{"formula": "NbCo3Ni3Al", "sg": "Amm2", "case": "Ga substituting for Al, 1 in 4", "xc": "HISS", "remark": "doubtful: the cells may be in different spin or electronic states, so their differences needn't come from the stated change", "density of states within about 0.4 eV of the Fermi level [states/eV per atom]": 0.289, "spin polarisation near the Fermi level [%]": -5.01, "net spin moment of the cell [μB]": 21.54, "largest spin moment on one atom [μB]": 2.149}
{"formula": "CrMn₃S₆", "sg": "No. 148", "case": "Pb substitutional on Mn (PbMn) (site 2 of 2), site fraction 1/9", "xc": "DFT-HSE06", "density of states within about 0.4 eV of the Fermi level [states/eV per atom]": 0.235, "spin polarisation near the Fermi level [%]": 74.27, "net spin moment of the cell [μB]": 22.78, "largest spin moment on one atom [μB]": 4.500}
{"formula": "Ti6Ni7Al16", "sg": "Fm-3m", "xc": "DFT (LDA)", "density of states within about 0.4 eV of the Fermi level [states/eV per atom]": 0.445}
{"formula": "Ga2AlN2P", "sg": "P63mc", "case": "neutral N vacancy (next to 1 Al and 3 Ga), 36-atom cell", "xc": "DFT-PBEsol", "density of states within about 0.4 eV of the Fermi level [states/eV per atom]": 0.129}
{"formula": "PtPdSi₂", "sg": "No. 11", "case": "Al substitutional on Si (AlSi) (site 1 of 2), -2% biaxial strain in the (100) plane (indexed on the ordered cell), 25% Al doping", "xc": "optB88-vdW", "density of states within about 0.4 eV of the Fermi level [states/eV per atom]": 0.218}
{"formula": "ZrPtPdIn", "sg": "F-43m", "xc": "MS0", "density of states within about 0.4 eV of the Fermi level [states/eV per atom]": 0.530}
{"formula": "Ta₂Ge", "sg": "No. 140", "case": "neutral N interstitial (Nᵢ), 24-atom supercell", "xc": "vdW-DF-C09", "density of states within about 0.4 eV of the Fermi level [states/eV per atom]": 0.567}
{"formula": "MoNi₂Si₃", "sg": "No. 26", "xc": "optPBE-vdW", "density of states within about 0.4 eV of the Fermi level [states/eV per atom]": 0.291}
{"formula": "Sc₆IrCo₅", "sg": "No. 12", "case": "Mn substitutional on Co (MnCo) (site 1 of 3), site fraction 1/15", "xc": "DFT-r2SCAN", "density of states within about 0.4 eV of the Fermi level [states/eV per atom]": 0.447, "spin polarisation near the Fermi level [%]": -0.58, "net spin moment of the cell [μB]": 7.103, "largest spin moment on one atom [μB]": 3.744}
{"formula": "Ag₁₂In₂Sn", "sg": "No. 87", "xc": "DFT-PBEsol", "density of states within about 0.4 eV of the Fermi level [states/eV per atom]": 0.265, "energy of mixing from Ag4In and Ag4Sn in the I4/m structure [meV/atom]": -1.167}
{"formula": "La₁₂InSn₃", "sg": "No. 123", "case": "neutral vacancy on the Sn sublattice (VSn) (site 2 of 2), 32-atom supercell", "xc": "DFT-r2SCAN", "density of states within about 0.4 eV of the Fermi level [states/eV per atom]": 1.267}
{"formula": "Hf2ZrNb2S10", "sg": "P3m1", "case": "neutral Li interstitial, 45-atom cell", "xc": "rVV10", "density of states within about 0.4 eV of the Fermi level [states/eV per atom]": 0.397}
{"formula": "Sc₈As₄S₃", "sg": "No. 12", "case": "neutral vacancy on the Sc sublattice (VSc) (next to 2 As and 3 S), 30-atom supercell", "xc": "HLE17", "density of states within about 0.4 eV of the Fermi level [states/eV per atom]": 0.497}
{"formula": "Mg₂YCu₉", "sg": "No. 12", "xc": "DFT-PBEsol", "density of states within about 0.4 eV of the Fermi level [states/eV per atom]": 0.425}
{"formula": "LaNiCu₂", "sg": "No. 160", "case": "neutral vacancy on the Cu sublattice (VCu) (10-fold site), 32-atom supercell", "xc": "GAM", "density of states within about 0.4 eV of the Fermi level [states/eV per atom]": 0.728}
{"formula": "In₃Ga₃P₄Sb₂", "sg": "No. 1", "xc": "DFT-r2SCAN", "density of states within about 0.4 eV of the Fermi level [states/eV per atom]": 0.041}
{"formula": "Ta₇Nb", "sg": "No. 139", "xc": "DFT-PBEsol", "density of states within about 0.4 eV of the Fermi level [states/eV per atom]": 1.331, "shear modulus (Hill average) [GPa]": 62.78, "Young's modulus (Hill average) [GPa]": 170.8, "elastic constant C11 [GPa]": 292.9, "elastic constant C12 [GPa]": 157.2, "elastic constant C13 [GPa]": 163.4}
{"formula": "Pt₄SSe₄Te₃", "sg": "No. 8", "xc": "rev-vdW-DF2", "density of states within about 0.4 eV of the Fermi level [states/eV per atom]": 0.288}
{"formula": "Zr₃NbCu₂", "sg": "No. 123", "case": "neutral vacancy on the Cu sublattice (VCu), 24-atom supercell", "xc": "r²SCAN+SOC", "density of states within about 0.4 eV of the Fermi level [states/eV per atom]": 1.151}
{"formula": "SrPtZn", "sg": "No. 62", "case": "Cd substitutional on Zn (CdZn), 12.5% Cd-doped", "xc": "DFT-HSE06", "density of states within about 0.4 eV of the Fermi level [states/eV per atom]": 0.280}
{"formula": "ZrTiSe₃Te", "sg": "No. 156", "case": "Hf substitutional on Ti (HfTi), site fraction 1/4", "xc": "HSE06+D3(BJ)", "remark": "doubtful", "density of states within about 0.4 eV of the Fermi level [states/eV per atom]": 0.139}
{"formula": "WGe₂", "sg": "No. 139", "case": "Mg substitutional on Ge (MgGe), site fraction 1/18", "xc": "DFT-r2SCAN", "density of states within about 0.4 eV of the Fermi level [states/eV per atom]": 0.277}
{"formula": "SrCaF₂", "sg": "No. 166", "case": "O substitutional on F (OF), 12.5% O-doped", "xc": "OFR2", "remark": "doubtful: the average over energy may be far from the value at the Fermi level itself, and can even change the other way", "density of states within about 0.4 eV of the Fermi level [states/eV per atom]": 0.279}
{"formula": "Mg₃Y₃PtGa₂", "sg": "No. 157", "xc": "r²SCAN+SOC", "density of states within about 0.4 eV of the Fermi level [states/eV per atom]": 0.669}